WMo₂ReS₈ (Cm), sheet, layer count 2 by rev-vdW-DF2 → D(E) averaged from about 0.2 eV below to about 0.2 eV above EF 0.511 states/eV per atom
YRuSn3 (I4mm), (100) surface, 7.0 Å film by DFT-HSE06 (remark: doubtful: the cell's symmetry or starting geometry may have kept it from a lower structure) → D(E) averaged from about 0.2 eV below to about 0.2 eV above EF 0.481 states/eV per atom
V₄Ru₄Ir₅ (I4/m), (100)-oriented surface, 14.5 Å thick film by HSE12s → D(E) averaged from about 0.2 eV below to about 0.2 eV above EF 0.685 states/eV per atom
UPb₂ (Cmmm), (100)-oriented surface, 9.0 Å thick film by DFT (LDA) → D(E) averaged from about 0.2 eV below to about 0.2 eV above EF 1.987 states/eV per atom, spin polarization near EF 7.20 %, largest on-site spin moment 0.740 μB
MgAgSn (I4/mmm) by r²SCAN+SOC (remark: doubtful) → D(E) averaged from about 0.2 eV below to about 0.2 eV above EF 0.364 states/eV per atom
La₃Rh₂PtSn₃ (P6̄2m), (101̄0)-oriented surface, 12.9 Å thick film by vdW-DF2 → D(E) averaged from about 0.2 eV below to about 0.2 eV above EF 0.640 states/eV per atom
NbW (Fd3̄m), (111)-oriented surface, 14.8 Å thick film by DFT-r2SCAN → D(E) averaged from about 0.2 eV below to about 0.2 eV above EF 0.786 states/eV per atom
Hf₂NiGe₂ (C2/m) by DFT-HSE06 → D(E) averaged from about 0.2 eV below to about 0.2 eV above EF 0.371 states/eV per atom
BaPt₄B₄ (I4/m), (001)-oriented surface, 5.3 Å thick film by DFT-HSE06 → D(E) averaged from about 0.2 eV below to about 0.2 eV above EF 0.346 states/eV per atom
Ru₂CoNi (R3̄m), (112̄0)-oriented surface, 3.9 Å thick film by DFT-HSE06 → D(E) averaged from about 0.2 eV below to about 0.2 eV above EF 0.337 states/eV per atom, spin polarization near EF 12.65 %, largest on-site spin moment 2.314 μB
Ta₂W₂VC₅ (I4/mmm), (110)-oriented surface, 6.5 Å thick film by DFT-r2SCAN → D(E) averaged from about 0.2 eV below to about 0.2 eV above EF 0.525 states/eV per atom
Ti₃Nb₃GeSi₂ (P6̄2m), (101̄0)-oriented surface, 17.7 Å thick film by r²SCAN+D3(BJ) → D(E) averaged from about 0.2 eV below to about 0.2 eV above EF 0.626 states/eV per atom
TaAl₆, (101) film, ~8 Å slab cut parallel to {771} of the cubic parent structure, with Ga occupying the outermost Al sites by DFT-HSE06 → D(E) averaged from about 0.2 eV below to about 0.2 eV above EF 0.414 states/eV per atom
TaPd3 (Pmmn), (001) surface, 14.5 Å film by DFT-PBEsol → D(E) averaged from about 0.2 eV below to about 0.2 eV above EF 0.540 states/eV per atom
La8AgCu2 (C2/m), (010) surface, 7.7 Å film by r²SCAN+SOC → D(E) averaged from about 0.2 eV below to about 0.2 eV above EF 1.254 states/eV per atom
Ti₂NbIn (P4/mmm), (110)-oriented surface, 7.1 Å thick film by r²SCAN+SOC → D(E) averaged from about 0.2 eV below to about 0.2 eV above EF 1.239 states/eV per atom